First-principles data

r²SCAN gives V4MoMn (P4/mmm) a r2SCAN-calculated adhesion work W_adh at the interface with MgO(001) of 2.13 J/m² and a wetting ratio on MgO(001) (r2SCAN) of 0.41. r²SCAN predicts that Cu2TiAl (Fm-3m, no. 225) (partner: MgO(001)) has a r2SCAN-calculated adhesion work W_adh at the interface with MgO(001) of 1.20 J/m² and a wetting ratio on MgO(001) (r2SCAN) of 0.28. r²SCAN predicts that Cu3Sn (P6_3/mmc, no. 194) has a r2SCAN-calculated adhesion work W_adh at the interface with MgO(001) of 0.21 J/m², an interface energy with MgO(001) (r2SCAN) of 1.82 J/m² and a wetting ratio on MgO(001) (r2SCAN) of 0.11. r²SCAN gives Ta2Tc (I4/mmm, no. 139) (partner: MgO(001), face: (0 0 1)) a r2SCAN-calculated adhesion work W_adh at the interface with MgO(001) of 1.73 J/m². r²SCAN predicts that Heusler MgNi2Sn has a r2SCAN-calculated adhesion work W_adh at the interface with MgO(001) of 0.36 J/m², an interface energy with MgO(001) (r2SCAN) of 1.86 J/m² and a wetting ratio on MgO(001) (r2SCAN) of 0.16. r²SCAN gives Rh2Si (Pnma, no. 62) a r2SCAN-calculated adhesion work W_adh at the interface with MgO(001) of 0.59 J/m², an interface energy with MgO(001) (r2SCAN) of 2.70 J/m² and a wetting ratio on MgO(001) (r2SCAN) of 0.13. r²SCAN gives SrNi4Sn2 (I4/mcm, no. 140) (partner: MgO(001), face: (1 0 1)) a r2SCAN-calculated adhesion work W_adh at the interface with MgO(001) of 0.54 J/m². r²SCAN gives Nb3Te2 (I4/mmm) a r2SCAN-calculated adhesion work W_adh at the interface with MgO(001) of 0.12 J/m². r²SCAN gives L10 CuAu (P4/mmm) a r2SCAN-calculated adhesion work W_adh at the interface with MgO(001) of 1.16 J/m². r²SCAN gives Li2CuSn (F-43m, no. 216) a r2SCAN-calculated adhesion work W_adh at the interface with MgO(001) of 0.33 J/m², an interface energy with MgO(001) (r2SCAN) of 1.60 J/m² and a wetting ratio on MgO(001) (r2SCAN) of 0.20. r²SCAN gives Y3Co (Pnma, no. 62) (partner: MgO(001), face: (1 0 1)) a r2SCAN-calculated adhesion work W_adh at the interface with MgO(001) of 0.63 J/m², a wetting ratio on MgO(001) (r2SCAN) of 0.28 and an interface energy with MgO(001) (r2SCAN) of 1.60 J/m².